Calculated properties

AgAuF4(110) with a SiGe(110) overlayer; r2SCAN+rVV10 with HSE06 band edges; valence offset (film less substrate): 0.81 eV; conduction offset (film less substrate): -0.49 eV
PtCoO2(01-12)/ScPt(110); r2SCAN+rVV10; work of separation: 2.84 J/m²; shortest distance across: 1.96 Å; contact potential: 1.31 eV
amorphous Al2O3/crystalline Nb3Al interface, with 7 interfacial O atoms per nm²; DFT-r2SCAN (remark: a learned potential made the glass; this method failed its lab check); effective work function: 4.168 eV
AlN(10-10) with a ScGa3 overlayer; DFT-r2SCAN; interface energy: 1.55 J/m²
Nd(0001)/BaS(100); r2SCAN+rVV10; shortest distance across: 2.85 Å; interface dipole: 1.21 eV
AlGaN2(10-10) with a ZrAs overlayer; DFT-r2SCAN; interface energy: 1.19 J/m²
interface between Al3Sc(111) and YAlO3(100); r2SCAN+rVV10 (remark: this method failed a lab check: a work of adhesion's change between two substrates); work of separation: 1.39 J/m²; work of adhesion (at most twice the metal's surface energy): 1.39 J/m²; contact angle: 94 degrees
In_Si at the Ti5Si3(0001)/Si(111) interface, 1.95 x 10^14 cm^-2; DFT-HSE06 (remark: another sort of site lies lower; the contact is strongly strained; an idealized interface; the same calculation in r2SCAN failed its lab check); energy relative to the main interface site (in place of Si, in the interior of Si): 1.77 eV; energy relative to the main interface site (in place of Si, in the third atomic layer of Si): 1.14 eV; energy relative to the main interface site (in place of Si, in the second atomic layer of Si): 0.00 eV; energy relative to the main interface site (in place of Si, in the interior of Ti5Si3): 1.93 eV